{"compound": "V2MnOs", "space_group": "No. 123", "method": "DFT-PBEsol", "V/N [Å³/atom]": 12.4}
{"compound": "Pd3Au4Bi", "space_group": "No. 139", "system": "substitutional Pt on the Pd site (next to 8 Au and 4 Pd), 1 of 15 replaced", "method": "DFT-HSE06", "energy of substitution [eV]": 0.40}
{"compound": "Ti3IrO", "space_group": "I4/mcm", "system": "neutral Ti vacancy (14-fold site), 30-atom cell", "method": "HISS", "mean density of states in a window of roughly ±0.4 eV centred on E_F [states/eV per atom]": 0.375}
{"compound": "(100) TiTaMo3 surface", "space_group": "No. 42", "system": "9.5 Å slab", "method": "vdW-DF", "work function [eV]": 3.22}